DFT results

r2SCAN+rVV10 predicts that the reaction PHC(CH3)3* → PH* + H* + CH2C(CH3)2(g) (β-hydride elimination; the group's β H atom goes to a surface Ge atom that is two bonds from its site) at the two atoms of one dimer (Ge-PHC(CH3)3 and Ge-H) on otherwise clean Si(001)-2×1, with its top layer of Ge (2.36 nm² cell) has a length of the new H-Ge bond in the product of 1.54 Å.